LaS5 (space group Cmcm) by r²SCAN+D4 => density ρ 3.36 g/cc, decomposition energy ΔE$_d$ (compound minus competing phases) 438 meV per atom, D(E$_F$) 0.49 per eV per atom
Sb4Te3S3 (space group Pmc21) by r²SCAN with independent particles and HSE06's gap => polarization anisotropy of the absorption onset 0.11 eV, high-frequency dielectric constant ε$_∞$ in the independent-particle approximation 16.68, photovoltaic efficiency limit for an absorber thickness of 500 nm 25.7 %, abs. coeff. (589 nm) 33.35 per μm
Ti3PdC2 (space group P63/mmc), element: Pd, at: M by r²SCAN, harmonic => r2SCAN wavenumber of the lowest Γ-point optical phonon (negative when imaginary) 43 cm⁻¹, highest zone-centre mode frequency from r²SCAN, neglecting LO–TO splitting 656 cm⁻¹, softest cell-doubling zone-boundary phonon in r2SCAN (imaginary frequencies given as negative) 25 cm⁻¹, phonon ω$_{min}$ (r2SCAN, negative if imaginary, else 0) 0 cm⁻¹, maximum phonon energy ħω_max (r²SCAN) 700 cm⁻¹, mean phonon wavenumber at the r²SCAN level 356 cm⁻¹
wurtzite GaN (space group P63mc) by r²SCAN+D4 => density ρ 6.15 g/cc, decomposition energy ΔE$_d$ (compound minus competing phases) -681 meV per atom; vs experimental value: density = 6.15 g/cm³ (wurtzite, 300 K)
Ti$_2$Re (space group P-3m1) by the Boltzmann equation for a metal (r²SCAN, scaled by Ziman's formula, with PBEsol's spin-orbit correction) => phonon-limited resistivity at 77 K from the Ziman formula (r2SCAN, including any spin-orbit correction) 2.95 μΩ-cm
Fe2(SO4)3 (space group R-3) by r²SCAN+U => compression modulus 52 GPa
Ba$_6$Bi$_3$O$_2$ (space group I4/mmm) by r²SCAN+rVV10 => product of bulk resistivity and electron mean free path 55.6 10⁻¹⁶ Ω m², best-axis resistivity scaling figure of merit ρ$_0$ × λ 37.5 10⁻¹⁶ Ω m², charge-current spin polarization P$_j$ (majority spin positive) 0.00 %
Na$_2$LiTiF$_6$ (space group P2$_1$/c) by r²SCAN+U (remark: the magnetic order is undecided) => site magnetic moment (max.) 0.71 μB, net magnetization 0.10 T, lowest energy among non-FM spin configurations, referenced to FM 0.0 meV per magnetic atom